Computed values

When an N atom (in C6H18N3Sn; bonded to 2 C and Sn, and to Ti of the surface; one of 2 alike) of reacted Sn(NMe2)4 (split into C6H18N3Sn (on Ti) and C2H6N (on Ti)) on pristine TiN(100) (at a coverage of 0.86/nm²) is calculated with PBEsol ΔSCF on r2SCAN+rVV10 geometries (remark: its lab check passed, but had no case like this; other products may be lower; the hole is probably overscreened in this small cell), the N 1s core-electron binding energy (CEBE) from E_F on a scale anchored to one measured line is 398.88 eV and the N 1s binding energy shift relative to the substrate peak is 1.45 eV.
We ran r2SCAN ΔSCF on r2SCAN+rVV10 geometries on an N atom (bonded to 2 H and N, and to Al of the surface) of intact adsorbed N2H4 on Al2O3 (amorphous, 7.2 surface F per nm²) (at a coverage of 0.90/nm²) (remark: its lab check passed, but had no case like this; one small patch, and a learned potential made the glass; the surface is metastable, as it has a lower form) and found that its N 1s core-level binding energy (CLBE, from the surface's pre-adsorption vacuum level, aligned to one measured peak) is 408.32 eV.
We ran PBEsol ΔSCF on r2SCAN+rVV10 geometries on a surface N atom (bonded to 2 Si, and to Hf of the adsorbate; 1.5 Å below the adsorbate-free surface's top heavy atom) beside the adsorbed product of the step N-HfCl3* + NH3 → N-HfCl2(NH2)* + HCl (earlier: HfCl4 binds at N-H and loses Cl as HCl) on NH2/NH-terminated β-Si3N4(0001) with 6.0 NH2 nm⁻² and 6.0 NH nm⁻² (at a coverage of 0.67/nm²) (remark: its lab check passed, but had no case like this; the product may have lower forms) and found that its N 1s core-level binding energy (CLBE, from the surface's pre-adsorption vacuum level, aligned to one measured peak) is 399.97 eV and its N 1s binding energy shift relative to the substrate peak is -0.58 eV.
When an N atom (in C10H30N5Ta; bonded to 2 C and Ta, and to Ga of the surface; one of 2 alike) of reacted Ta(NMe2)5 (split into C8H24N4Ta (on Ga and O) and C2H6N (on Ga)) on bare a-InGaZnO4 (at a coverage of 0.86/nm²) is calculated with HSE06 ΔSCF on r2SCAN+rVV10 geometries (remark: its lab check passed, but had no case like this; one small patch, and a learned potential made the glass; other products may be lower), the N 1s core-level binding energy (CLBE, from the surface's pre-adsorption vacuum level, aligned to one measured peak) is 404.35 eV.
We ran HSE06 ΔSCF on r2SCAN+rVV10 geometries on an N atom (in C8H20HfN2; bonded to 2 C and Hf; one of 2 alike) of the adsorbed product of the step O-H* + O-Hf(NEt2)3* → (O)2Hf(NEt2)2* + HNEt2 (earlier: Hf(NEt2)4 binds at O-H and loses NEt2 as HNEt2) on amorphous SiO2 with 4.1 OH groups/nm² (at a coverage of 0.69/nm²) (remark: its lab check passed, but had no case like this; one small patch, and a learned potential made the glass; the surface is metastable, as it has a lower form; the product may have lower forms) and found that its N 1s core-level binding energy (CLBE, from the surface's pre-adsorption vacuum level, aligned to one measured peak) is 402.79 eV.
When an N atom (bonded to 2 Si and 2 Ti of the surface) of reacted NO (split into N (on Si and Ti) and O (on Si and Ti)) on clean C54 TiSi2(001) surface (at a coverage of 0.64/nm²) is calculated with PBEsol ΔSCF on r2SCAN+rVV10 geometries (remark: its lab check passed, but had no case like this; the thin slab distorts; the surface is metastable, as it has a lower form; other products may be lower), the N 1s core-electron binding energy (CEBE) from E_F on a scale anchored to one measured line is 397.01 eV.
We ran PBEsol ΔSCF on r2SCAN+rVV10 geometries on an N atom (bonded to 3 C, and to Ru of the surface) of intact adsorbed NMe3 on Ru(0001)-p(2×2)-O (θ = 1/4, hcp sites) (at a coverage of 0.99/nm²) (remark: its lab check passed, but had no case like this) and found that its N 1s core-electron binding energy (CEBE) from E_F on a scale anchored to one measured line is 399.88 eV.
When an N atom (in C9H24HfN3; bonded to 2 C and Hf) of the adsorbed product of the step O-H* + Hf(NEtMe)4 → O-Hf(NEtMe)3* + HNEtMe on hydroxylated bixbyite In2O3(111), with 3.4 bridging OH per nm² (coverage 0.56 per nm²) is calculated with HSE06 ΔSCF on r2SCAN+rVV10 geometries (remark: its lab check passed, but had no case like this; the product may have lower forms), the N 1s core-level binding energy (CLBE, from the surface's pre-adsorption vacuum level, aligned to one measured peak) is 401.31 eV.
We ran PBEsol ΔSCF on r2SCAN+rVV10 geometries on a surface N atom (bonded to 3 H and Si; donating an H bond to Cl, donating an H bond to N; level with the adsorbate-free surface's top heavy atom) beside reacted HCl (split into Cl (with no bond to the surface) and H (on N)) on (NH2 + H)/Si(100)-(2×1) (one pair per dimer, all NH2 on one side of the row) (at a coverage of 0.85/nm²) (remark: other products may be lower) and found that its N 1s core-level binding energy (CLBE, from the surface's pre-adsorption vacuum level, aligned to one measured peak) is 404.64 eV.
We ran r2SCAN ΔSCF on r2SCAN+rVV10 geometries on a surface N atom (bonded to H and Al, and to Hf of the adsorbate; accepting an H bond from N; level with the adsorbate-free surface's top heavy atom) beside the adsorbed product of the step N-H* + Hf(NEtMe)4 → N-Hf(NEtMe)3* + HNEtMe on AlN(10-10) slab with each top Al terminated by a single NH2 and each top N by a single H (at a coverage of 1.08/nm²) (remark: its lab check passed, but had no case like this; the product may have lower forms) and found that its N 1s core-level binding energy (CLBE, from the surface's pre-adsorption vacuum level, aligned to one measured peak) is 400.06 eV, its N 1s binding energy shift relative to the substrate peak is -0.81 eV, its N 1s initial-state shift vs. the substrate line is -0.90 eV and its final-state (screening) contribution to the N 1s binding energy shift from the substrate line is 0.09 eV.
When an N atom (bonded to 2 N, and to Ru of the surface) of intact adsorbed benzotriazole on pristine RuAl(110) (at a coverage of 1.00/nm²) is calculated with RPBE ΔSCF on r2SCAN+rVV10 geometries (remark: its lab check passed, but had no case like this), the N 1s core-electron binding energy (CEBE) from E_F on a scale anchored to one measured line is 399.57 eV.
When an N atom (bonded to H, N and C, and to Mo of the surface) of intact adsorbed 1,2,4-triazole on bare Mo(110) (coverage 0.89 per nm²) is calculated with RPBE ΔSCF on r2SCAN+rVV10 geometries (remark: its lab check passed, but had no case like this), the N 1s core-electron binding energy (CEBE) from E_F on a scale anchored to one measured line is 400.46 eV.